Computed values

rev-vdW-DF2//r2SCAN+rVV10 predicts that the reaction In* + 3 F* + 2 pyridine(g) → In vacancy + InF3(py)2(g) (py = pyridine) at a top In atom (originally bonded to 6 F) on (01-12) surface of InF3 (1.17 nm² supercell) (remark: not checked against measurements) has an overall energy of reaction per atom etched of 1.74 eV. ωB97M-V//r2SCAN+rVV10 predicts that the etch reaction ZnCl2(s) + 2 CH3CN(g) → ZnCl2(CH3CN)2(g) of ZnCl2 (bulk) in Pna21 (remark: only r2SCAN+rVV10 has a lab check's verdict) has an overall energy of reaction per atom etched of 0.45 eV.